crystal  functional  remark  result
CH3 on Se's site in free-standing monolayer 2H-WSe2  r²SCAN+rVV10  the same atoms are lower as another defect; a lower bound, as the guest's own compounds aren't counted; not checked against measurements  neutral-defect formation energy (tungsten-rich, C from graphite, H from gaseous H2) 2.23 eV; neutral-defect formation energy (selenium-rich, C from graphite, H from gaseous H2) 3.04 eV
V-on-W substitutional defect in freestanding 1L-WS2 (2H, biaxial strain ε = +4%)  r²SCAN+rVV10  not checked against measurements  formation energy in the neutral charge state with bulk bcc V and bcc W as references -0.35 eV
chromium atom replacing molybdenum next to a missing sulfur atom in a free-standing 2H-MoS2 monolayer  hybrid DFT (HSE06)  a hybrid suits the metal reservoir poorly; a lower bound, as the guest's own compounds aren't counted; not checked against measurements  E_form of the neutral defect, Mo-rich, Cr reference: bcc bulk 2.72 eV; E_form of the neutral defect, S-rich, Cr reference: bcc bulk 1.26 eV
isolated fluorine adatom on an unsupported 2H-MoTe2 monolayer  rev-vdW-DF2  not checked against measurements  E^f[D^0] with F2(g) as the reservoir -1.37 eV